DFT results

Sc3TiN4 (Pm-3m), neutral Sc vacancy, 32-atom cell, from the pure elements by PBEsol -> formation energy 6.92 eV
rhombohedral ordered GaSe₀.₅S₀.₅ (R3m), 2D slab, 3 layers by PBE+D3(BJ) (remark: doubtful) -> electron affinity 3.74 eV